| Crystal | Space group | Case | Method | Remark | Result |
|---|---|---|---|---|---|
| GaB2N2P | Fmm2 | - | rev-vdW-DF2 | - | theoretical direct gap Eg,dir 1.518 eV |
| W2Ta12TiZr | Fm-3 | uniaxial [110] strain of +2% | PBEsol | - | cell volume per atom 18.0 Å³/atom |
| RuTa | P4/mmm | uniaxial [001] strain of +1.5% | SG4 | - | theoretical energy band gap 0.00 eV |
| Cd3Hg2S4Te | R3m | - | PET-OMat-S (machine-learned potential) | without LO-TO splitting | ω_max(Γ) 276 cm^-1 |
| C40 VSi2 | - | (11-20) biaxial strain, ε = +1% | LDA | - | DOS within ~0.2 eV of EF 0.601 states/eV per atom |
| SiGe4 | R-3m | (11-20) biaxial strain, ε = -2% | MACE-MPA-0 (machine-learned potential) | - | strain energy 9.381 meV/atom; average in-plane stress (σxx + σyy)/2 (tensile > 0) -3.374 GPa |
| Bi4CaSrBa2Ag4 | C2/m | - | PBEsol | - | K0 41 GPa |
| ZnMg4S5 | R3m | - | LDA | - | harmonic average of the effective mass of holes over crystal directions 0.621 m0 |
| InGa4P2As3 | Imm2 | -3% uniaxial strain along [010] | GLLB-SC | - | harmonic average of the effective mass of holes over crystal directions 0.319 m0 |
| CaAg2SiSSe3 | Cm | - | LDA | doubtful | harmonic average of the effective mass of holes over crystal directions 0.570 m0 |
| Al6NiCoPt2 | Pm | +4.5% equibiaxial strain in (001), other strain components zero | r2SCAN | - | average nearest-neighbour interatomic distance 2.509 angstrom; minimum distance from Pt to its nearest neighbors 2.555 angstrom; maximum first-shell bond length around platinum 3.025 angstrom |
| Ac2O3 | P-3m1 | (0001) biaxial strain, ε = -3% | PET-OMat-S (machine-learned potential) | - | strain energy 22.44 meV/atom; average in-plane stress (σxx + σyy)/2 (tensile > 0) -6.646 GPa |